Formula	System	Functional	Remark	Result
silicon (100)-(2×1) surface passivated with one OH and one H per dimer, OH groups in a line on one side of the dimer row	reaction O-H* + Hf(NEtMe)4 → O-Hf(NEtMe)3* + HNEtMe (first ligand exchange), 1.18 nm² cell	HSE06-D3(BJ)//r2SCAN+rVV10 with a ωB97M-V cluster correction	not checked against measurements; crowded by its periodic images	binding energy before reaction (negative if bound) -1.45 eV
amorphous SiO2 surface bearing 4.1 OH per square nanometre	etch step (*O)2Si(OH)2 + H2O(g) → (*O)Si(OH)3 + *OH (H2O breaking the Si-O back bond), at a site where one Si atom starts bonded to O at 1.60, O at 1.63, O at 1.64, O at 1.64 Å, 1.45 nm² cell	ωB97M-V//r2SCAN+rVV10	not checked against measurements; one patch of a glass that a learned potential made; one site of one small amorphous model; the surface is metastable, as it has a lower form	initial-state adsorption energy E_ads (negative values indicate binding) -0.58 eV
Si0.5Ge0.5(100)-(2×1), with one Cl on each dimer atom	etch step (*Ge)(*Si)SiCl2 + HCl(g) → (*Si)SiCl3 + *GeH (HCl breaking the Si-Ge back bond; once the site has reacted with 1 Cl2), 1.22 nm² cell	RPBE//r2SCAN+rVV10	not checked against measurements; includes the strain of a crowded layer; one random arrangement of the alloy	initial-state adsorption energy E_ads (negative values indicate binding) 0.06 eV; reaction energy ΔE = E(product) − E(separated reactants), most favorable site found 0.29 eV
4H-SiC(0001) with one OH bonded to every surface silicon atom	etch step (*C)3Si(OH) + HCl(g) → (*C)3SiCl + H2O(g) (HCl replacing OH), 0.98 nm² cell	r2SCAN+rVV10	not checked against measurements; on the hexagonally stacked one of this polytype's two terraces	binding energy of the reactant to the surface (negative if bound) -0.34 eV; reaction energy ΔEr (free reactants → free products) 0.41 eV; reaction energy ΔEr (free reactants to adsorbed products, desorption excluded) -0.08 eV; desorption energy E_des of the volatile product 0.50 eV